With r2SCAN0, we obtain for Rb₂LiLuF₆ in Fm3̄m a calculated band gap of 10.51 eV.
With PBEsol+DMFT at 600 K with a fixed double counting, we obtain for Ni₈Sn in I4/mmm (double counting: fixed, kelvin: 600) a share of the density of states projected onto magnetic ions at the poorer gap edge in dynamical mean-field theory (0 if there is no gap or a wide band sets it) of 0.0 %.
Calculations on Na₂ZrCl₆ in R3̄ with HSE06+D3 yield a volume of 24.8 Å³/atom.
With r2SCAN+rVV10, we obtain for PtI4 in I41/a a density ρ of 6.52 g cm⁻³, an energy above the convex hull of competing phases of -19 meV per atom and an atomisation energy per atom of 2.55 eV atom⁻¹. When PtI4 (I41/a) is measured, the density is 6.064 g/cm³. When PtI4 (phase not stated) is measured, the cohesive energy is 2.22 eV per atom (heats of formation).